Within RPBE, hexagonal CoMnSi (P6₃/mmc, #194) (remark: doubtful: it includes the strain energy of another functional's geometry) is found to have an energy of formation of -0.34 eV per atom.
monoclinic PtS₂SeSnTe (Pm, #6) (1 + 1 superlattice) was studied in LAK (remark: doubtful: it includes the strain energy of another functional's geometry), where its energy of formation equals -0.35 eV per atom.
Within RPBE, tetragonal Fe₂Pd (I4/mmm, #139) (remark: doubtful: it includes the strain energy of another functional's geometry) is found to have an energy of formation of -0.02 eV per atom.
Within GGA-PBE, orthorhombic Au₃Ir₄Pd₃ (Pmmn, #59) (2 + 2 superlattice) (remark: doubtful: it includes the strain energy of another functional's geometry) is found to have an energy of formation of 0.33 eV per atom.
Within r2SCAN meta-GGA, hexagonal N₃Ta₂V (P-6, #174) (remark: doubtful: it includes the strain energy of another functional's geometry) is found to have an energy of formation of -1.26 eV per atom.
Within PW91, trigonal Ga₂InP₃ (P3m1, #156) is found to have an energy of formation of -0.34 eV per atom.
trigonal ordered ZnSe₀.₅Te₀.₅ (P3m1, #156) was studied in PET-OMat-S (machine-learned potential), where its energy of formation equals -0.57 eV per atom.
tetragonal AgAlSSe (P-4, #81) (2 + 2 superlattice) was studied in GGA-PBEsol, where its energy of formation equals -0.66 eV per atom.
Within GGA-PBEsol, monoclinic PtS₂Se₂Sn (Cm, #8) (1 + 1 superlattice) (remark: doubtful: it includes the strain energy of another functional's geometry) is found to have an energy of formation of -0.40 eV per atom.
Within GGA-PBEsol, tetragonal ordered Sn₀.₇₅Si₀.₁₂₅Ge₀.₁₂₅ (P-4m2, #115) (2 + 2 superlattice) is found to have an energy of formation of 0.07 eV per atom.
trigonal CuNi (P-3m1, #164) was studied in MACE-MPA-0 (machine-learned potential), where its energy of formation equals 0.02 eV per atom.
Within GGA-PBE, tetragonal AsNb (I4₁md, #109) (remark: doubtful: it includes the strain energy of another functional's geometry) is found to have an energy of formation of -0.66 eV per atom.